Calculated properties

* ferroelectric orthorhombic HfO2, fluorine–aluminum defect pair (F_O–Al_Hf): PBE0 binding energy E_b (energy released on pairing) for (Al_Hf–F_O)^{+} formed from Al_Hf^{0} + F_O^{+} 0.23 eV, binding energy E_b (energy released on pairing) for (Al_Hf–F_O)^{0} formed from Al_Hf^{-} + F_O^{+} 0.59 eV, binding energy E_b (energy released on pairing) for (Al_Hf–F_O)^{2-} formed from Al_Hf^{-} + F_O^{-} 0.49 eV